DFT results

crystal, symmetry, system, functional, remark, result, experimental value
α-Hf, -, at 4.5 GPa, PET-OMAD-S (machine-learned potential), without LO-TO splitting, highest Γ-point phonon frequency 130 cm^-1, -
Mo, No. 229, "+3% uniaxial strain along [111], other dimensions held", DFT (PBEsol), -, ρ_ph(300 K) in the ab plane 6.017 μΩ·cm; c-axis resistivity due to electron-phonon scattering at 300 K 6.014 μΩ·cm; electron-phonon coupling strength λ 0.452; electron mean free path at 300 K 11.73 nm, "Mo (bcc, Im-3m): electron–phonon coupling constant 0.41 (by McMillan's formula, Coulomb pseudopotential taken as 0.13); unstrained Mo (Im-3m): resistivity 5.2 μΩ cm (bulk); unstrained Mo (bcc, Im-3m): resistivity 5.3 μΩ cm (bulk)"